Calculated properties

Calculations on interstitial C at the asymmetric 35.4° grain boundary (1 -4 1)/(-11 -4 5) (Σ27) in bcc Mo (site ranked 28 of 67 from the most stable by a learned potential, 0.79 solute atoms per nm²) with r2SCAN meta-GGA (remark: not checked against measurements) yield an energy of segregation from the most favorable bulk Mo site (negative for exothermic segregation) of -1.09 eV.